Calculated properties

- LiTl2GaF6 (Fm-3m): HSE calculated band gap 5.35 eV
- In2PN (I-42d): HSEsol calculated band gap 0.68 eV
- lead molybdate (PbMoO4) (P2_1/c): r2SCAN+U calculated band gap 2.91 eV
- ordered WP2Te0.5Se1.5 (Pm): HSE calculated band gap 0.98 eV
- Pt2ZrSe4 (I41/a): r2SCAN+rVV10 calculated band gap 0.58 eV
- PHF4 (P21/c): HSE calculated band gap 9.56 eV
- BeSnO3 (Cmcm): DD-RSH-CAM with spin-orbit coupling calculated band gap 5.65 eV
- CsNb6S8 (P-6): GGA-PBEsol calculated band gap 0.00 eV
- MgTiRuSi (F-43m): HSE calculated band gap 1.59 eV
- MgGe4Se2 (R-3m): HSE06+D3 calculated band gap 0.87 eV
- ordered Ba0.25Sr1.75SiO4 (P1): HSE calculated band gap 6.37 eV
- W2Tc3Al (P4/mmm): r²SCAN calculated band gap 0.00 eV
- Gd2HfO5 (Cmcm): HSE calculated band gap 5.43 eV
- Ta5Nb4Ni28 (P21/m): r²SCAN calculated band gap 0.00 eV
- KDyS2 (R-3m): HSE (remark: 4f levels left out) calculated band gap 3.25 eV
- Cd2GeTe4 (I-4): DD-RSH-CAM with spin-orbit coupling calculated band gap 1.16 eV
- Ga5As5H5I2BrCl2 (Pmn2_1): HSE06+D3 calculated band gap 2.41 eV
- Ba8PtHf7O24 (P-3m1): r²SCAN calculated band gap 3.09 eV
- Bi2MnTiO6 (Pc): r2SCAN+U calculated band gap 2.36 eV
- Rb3Ba2ReO4(AsO4)2 (I4_1/acd): r2SCAN0 calculated band gap 4.44 eV
- Li2O (I41/amd): DD-r2SCANH calculated band gap 6.31 eV [experiment: Li2O (Fm-3m): band gap 8.0 eV (single crystal)]
- Pt2Ga2O7 (C2/m): HSE calculated band gap 2.77 eV
- La3CrS6 (Pnnm): HSE calculated band gap 1.07 eV
- Be5Sb2SiTe4 (P-4m2): HSE calculated band gap 1.71 eV
- LaBi2Te4I (P6_3mc): HSE calculated band gap 1.37 eV
- Hg4As6O11 (C2/c): r2SCAN+rVV10 calculated band gap 2.16 eV
- Al2TeSe4 (I4/m): HSE06+D3 calculated band gap 2.22 eV
- BeZrN2 (P3m1): G0W0 with spin-orbit coupling calculated band gap 3.08 eV
- Ba3BO4F (I4/mcm): G0W0 with spin-orbit coupling calculated band gap 5.70 eV
- Ca3CdO4 (I4/mmm): DD-r2SCANH with spin-orbit coupling calculated band gap 4.36 eV
- cesium telluride (Cs2Te) (P4_2/mnm): HSE calculated band gap 1.92 eV [experiment: Cs2Te (Pnma): band gap 3.2 eV (p-type)]
- ZrNb2C3 (P4/nmm): r²SCAN calculated band gap 0.00 eV